At the MACE-MPA-0 (machine-learned potential) level, a neutral Mo antisite on the Ti site (Mo(Ti)) in TiTa₃Mo₄ (space group P4/mmm) (32-atom host supercell, chemical potentials taken from the elemental phases) shows a defect formation energy of -0.20 eV.
At the PBEsol level, Cs₂NiCl₅ (space group I4mm) shows an electron effective mass of 1.84 m0.
At the r²SCAN+SOC level, Rb₂ZnGe (space group Cmcm) shows a direction-averaged hole mass mh (harmonic mean) of 1.315 m0.
At the PET-OMAD-S (machine-learned potential) level, SrRuSi₂ (space group P2₁/m) (remark: without LO-TO splitting) shows a highest Γ-point phonon frequency of 419 1/cm.
According to HSEsol, a (1 0 0) slab of In₂GaAs₂Sb (space group I4̄m2) (slab thickness = 8.6 Å) has an ionization potential (IP) of 4.96 eV.
According to HISS+SOC, a neutral Ti antisite on the Mo site (Ti(Mo)) (site 2 of 4) in a sheet of TiMo₄S₈Se₂ (30-atom host supercell) has a computed widest DOS gap near the Fermi level EF of 0.888 eV and a computed HOMO-LUMO energy gap ΔEHL of 0.105 eV.
According to HSE06, a neutral Sn vacancy (V(Sn)) in BaCuSn (space group P6₃/mmc) (24-atom host supercell) has a DOS within ~0.4 eV of EF of 0.423 states/eV per atom.
At the HSE06 level, a (101̄0) slab of ScGaAl₂O₆ (space group P3̄m1) (slab thickness = 5.4 Å) shows an EA of 3.57 eV.
According to r2SCAN, a (0 1 0) slab of Ag₂AlTe₃ (space group Cc) (slab thickness = 13.3 Å) has an E_vac − EF of 5.61 eV.
At the PBEsol level, the (010) surface of CeNbO4 (space group C2/c) (16.8 Å film) shows an E_vac − EF of 3.91 eV.
According to PET-OMat-S (machine-learned potential), Ti-site Na (Na(Ti)) (site 2 of 2) in D024 TiPt₃ (1 in every 8 substituted) has a substitutional energy of 2.52 eV.
According to SevenNet-l3i5+D3(BJ) (machine-learned potential), a neutral Sn vacancy (site 2 of 2) in Sn3Si3N8 (space group C2) (28-atom cell, from the pure elements) has a defect formation energy of 7.46 eV.
At the r²SCAN+SOC level, Zn-site Al (Al(Zn)) (site 1 of 2) in La₅Zn₃ (space group P4/mmm) (1 in every 12 substituted) (remark: doubtful: it includes the strain energy of another functional's geometry) shows a substitutional energy of -0.07 eV.
According to PBEsol, Zn-site Cu (Cu(Zn)) in La₅Zn₂Sn (space group I4/mcm) (1 in every 8 substituted) has a substitutional energy of 0.31 eV.
According to r2SCAN, a (1 0 0) slab of YBiSe (space group P4/nmm) (slab thickness = 10.6 Å) (remark: doubtful) has a DOS within ~0.2 eV of EF of 0.271 states/eV per atom.
At the TM level, LaRu₂Ge₂ (space group I4/mmm) (remark: doubtful: it includes the strain energy of another functional's geometry) shows an E_form of -0.72 eV atom⁻¹.
At the LDA level, a (100) film of Sr2Pd2Bi3 (about 11 Å thick (on the ordered crystal's own axes), with As for the outermost Bi) (remark: doubtful) shows a DOS within ~0.2 eV of EF of 0.277 states/eV per atom.
At the rev-vdW-DF2 level, S-site Br (Br(S)) (site 2 of 3) in SnPtS₃Te (space group P3m1) (1 in every 12 substituted) shows a substitutional energy of 0.55 eV.
According to HSEsol, a thin (001)-oriented layer of sodium monophosphide (NaP) (~10 Å thick) has an EA of 1.23 eV.
At the LDA level, a (1 0 0) slab of Ti₃PdAl₂ (space group Cmmm) (slab thickness = 9.5 Å) (remark: doubtful: it includes the strain energy of another functional's geometry) shows a surface energy σ of 2.13 J m-2.
According to HSE06, a (0 1 0) slab of PdGa₃Sn (space group P2₁/m) (slab thickness = 3.9 Å) (remark: doubtful: it includes the strain energy of another functional's geometry) has a surface energy σ of 0.64 J m-2.
At the PBEsol level, a neutral Ru vacancy (V(Ru)) in ScRuNiSi₂ (space group I4̄m2) (25-atom host supercell, chemical potentials taken from the elemental phases) shows a defect formation energy of 1.48 eV.
According to Hartree-Fock, Ti substituting for Sc in thortveitite-type Sc2Ge2O7 (space group C2/m) (1 in 6) (remark: doubtful: the cell's symmetry or starting geometry may have kept it from a lower structure) has a computed widest DOS gap near the Fermi level EF of 12.55 eV and a computed HOMO-LUMO energy gap ΔEHL of 12.55 eV.
At the HSEsol level, Co-site Zn (Zn(Co)) (site 3 of 4) in Rh₃Co₇ (space group P6̄m2) (14.3% Zn substitution) (remark: doubtful: the run may have ended in a false, metastable or unconverged electronic or spin state) shows a DOS within ~0.4 eV of EF of 0.416 states/eV per atom, a spin polarisation of the electronic states near the Fermi level of -32.85 %, a total spin magnetic moment of the cell of 13.49 μB and a maximum site-projected spin moment of 2.182 μB.